DFT results

| Compound | Case | Functional | Result |
|---|---|---|---|
| gaseous Ni(CO)2(SMe2)⁺ | doublet, cation of: dicarbonyl(dimethyl sulfide)nickel | ωB97X-D3(BJ) | zero-point energy 2.540 eV |
| gaseous SO⁺ | doublet, cation of: sulfur monoxide | ωB97X-D3(BJ) | zero-point energy 0.089 eV; harmonic wavenumber 1441 cm-1 |
| gaseous SrI2 | name: strontium diiodide | ωB97X-D3(BJ) | zero-point energy 0.024 eV |
| gaseous RhF3 | name: rhodium trifluoride | ωB97X-D3(BJ) | zero-point energy 0.154 eV |
| gaseous FeBr(CO)3⁺ | quintet, cation of: bromotricarbonyliron | ωB97X-D3(BJ) | zero-point energy 0.621 eV; lowest harmonic wavenumber 37 cm-1; highest harmonic wavenumber 2342 cm-1 |
| gaseous SiClI | name: chloroiodosilylene | ωB97X-D3(BJ) | zero-point energy 0.065 eV |
| gaseous Fe(C4H6)(CO)2⁻ | doublet, anion of: (butadiene)dicarbonyliron | ωB97X-D3(BJ) | zero-point energy 2.803 eV |
| gaseous Zr(allyl)Cl3⁺ | doublet, cation of: (allyl)trichlorozirconium | ωB97X-D3(BJ) | zero-point energy 1.986 eV |